{"compound": "amorphous Ga-Zn oxide (Ga:Zn = 1:1)", "system": "Ga atom (bonded to 4 O at 1.84 to 1.89 Å) (the lower in coupling of 2 such), defect-free, quenched sample 4", "method": "DFT (r2SCAN)", "remark": "such values missed their lab check; a learned potential made the glass", "⁷¹Ga quadrupolar coupling constant C_Q [MHz]": -10.2, "electric field gradient asymmetry parameter": 0.08}